Calculated properties

Fe$_4$CoGa [P4/mmm] / PET-OMat-S (machine-learned potential) / c$_{44}$ 100.9 GPa / Hill-averaged Poisson ratio 0.285 / longitudinal wave velocity of the polycrystalline aggregate 5.218 km s⁻¹ / transverse elastic wave velocity in the polycrystal 2.859 km s⁻¹ / Debye temperature (elastic) 416.8 K
Sc3Zr3FeBi2 [P-62m] / PET-OMat-S (machine-learned potential) / c$_{44}$ 50.16 GPa / Hill-averaged Poisson ratio 0.289
TiCr$_6$P$_4$ [P$\bar{6}$m2] / PET-OMat-S (machine-learned potential) / c$_{44}$ 134.3 GPa / Hill-averaged Poisson ratio 0.293
Hf$_2$Pt$_2$InSb [I$\bar{4}$2d] / DFT (PBEsol) / c$_{44}$ 75.34 GPa / Hill-averaged Poisson ratio 0.307 / longitudinal wave velocity of the polycrystalline aggregate 4.298 km s⁻¹ / transverse elastic wave velocity in the polycrystal 2.266 km s⁻¹ / Debye temperature (elastic) 273.9 K / orientationally averaged effective hole mass (harmonic average) 0.421 mₑ
PtPd$_3$Bi$_8$ [R$\bar{3}$] / PET-OMAD-S (machine-learned potential) / c$_{44}$ 18.56 GPa / Hill-averaged Poisson ratio 0.393 / longitudinal wave velocity of the polycrystalline aggregate 2.954 km s⁻¹ / transverse elastic wave velocity in the polycrystal 1.239 km s⁻¹ / Debye temperature (elastic) 142.2 K
Sr$_2$La$_4$Sn$_3$O$_2$ [I4/mmm] / DFT (PBEsol) / c$_{44}$ 20.91 GPa / Hill-averaged Poisson ratio 0.282 / longitudinal wave velocity of the polycrystalline aggregate 3.942 km s⁻¹ / transverse elastic wave velocity in the polycrystal 2.172 km s⁻¹ / Debye temperature (elastic) 235.0 K
Sr$_6$Rh$_2$Ag [P$\bar{3}$1m] / SevenNet-0 (machine-learned potential) / c$_{44}$ 9.00 GPa / Hill-averaged Poisson ratio 0.324 / longitudinal wave velocity of the polycrystalline aggregate 2.921 km s⁻¹ / transverse elastic wave velocity in the polycrystal 1.491 km s⁻¹ / Debye temperature (elastic) 145.3 K
AgCu$_2$ [P3$_1$12] / EAM (force field) / c$_{44}$ 39.64 GPa / Hill-averaged Poisson ratio 0.375 / longitudinal wave velocity of the polycrystalline aggregate 4.471 km s⁻¹ / transverse elastic wave velocity in the polycrystal 2.002 km s⁻¹ / Debye temperature (elastic) 280.1 K